## Ba2Ag2SnAs (P-6m2)
AM05 results
V/N: 29.3 Å^3/atom